First-principles data

crystal  space group  case  functional  remark  result  experimental value
TiO2-II  Pbcn  self-trapped hole  r²SCAN  -  trapping energy E_trap 0.31 eV; level position above the VBM 1.20 eV; distortion energy E_dist 0.89 eV; hopping activation energy Ea 0.15 eV  -
VAu5  Cmmm  (010) slab, terminated by 2 Au over VAu  r²SCAN  -  surface energy per unit area 1.0 J/m^2  -
Ca2BeSi2O7  P-42_1m  (100) slab, terminated by CaO over SiO, from the bulk band edges  r²SCAN  -  ionization potential 4.8 eV  -
monoclinic HfO2  P21/c  Nb on Hf's site next to interstitial F  r²SCAN  Nb_Hf–F_i can rearrange into a lower defect  (+/0) defect level above the top of the valence band 0.39 eV; (0/-) defect level above the top of the valence band 3.31 eV; (-/2-) defect level above the top of the valence band 3.92 eV  -
HgSnSe  R3m  -  r²SCAN+rVV10  -  exfoliation energy 15.5 meV Å⁻²; E_exfoliation 63 meV per atom; exfoliation energy relative to a lower-energy bulk stacking 26.2 meV Å⁻²; vacuum level difference between the two sides of the monolayer 0.90 eV; monolayer thickness excluding van der Waals radii 4.96 Å  -
γ-Y2Si2O7  P2_1/c  substitutional Zr impurity at the Y site (Zr_Y)  r²SCAN with HSE06 band edges  -  unpaired-electron count n_unp at a net charge of +1 0.00; unpaired-electron count n_unp at a net charge of 0 1; unpaired-electron count n_unp at a net charge of -1 2  -
wurtzite AlN  -  substitutional C impurity at the Al site (C_Al)  r²SCAN with HSE06 band edges  -  emission FWHM at 300 K for hole capture in charge state 0 0.76 eV  -
Ag2GeS3  Cmc2_1  -  r²SCAN  -  energy above the convex hull 5 meV per atom; cohesive energy Ec 3.38 eV atom⁻¹; ρ 4.76 g/cm³  density 4.828 g/cm³ (orthorhombic, calculated from lattice parameters, X-ray)